AlHf6O9N3 (R3) (temperature: 300) was studied in Boltzmann equation in r²SCAN, where its κl,avg at room temperature (r²SCAN) equals 3.7 W/mK, its lowest directional κL at room temperature (r2SCAN, phonon BTE) equals 2.99 W/mK, its highest-to-lowest directional ratio of lattice thermal conductivity κl at room temperature obtained by solving the BTE with r2SCAN force constants equals 1.72, its mode-averaged phonon linewidth normalized by frequency at room temperature with the r2SCAN meta-GGA equals 2.6 % and its proportion of κL due to wave-like phonon tunnelling at room temperature (Boltzmann equation, r2SCAN) equals 14.38 %.
AlSi2As (R3m) (temperature: 300) was studied in Boltzmann equation in r²SCAN, where its κl,avg at room temperature (r²SCAN) equals 67.0 W/mK, its lowest directional κL at room temperature (r2SCAN, phonon BTE) equals 54.45 W/mK, its highest-to-lowest directional ratio of lattice thermal conductivity κl at room temperature obtained by solving the BTE with r2SCAN force constants equals 1.35, its average phonon linewidth-to-frequency ratio at room temperature from the Boltzmann transport equation with r2SCAN equals 0.33 % and its proportion of κL due to wave-like phonon tunnelling at room temperature (Boltzmann equation, r2SCAN) equals 0.15 %.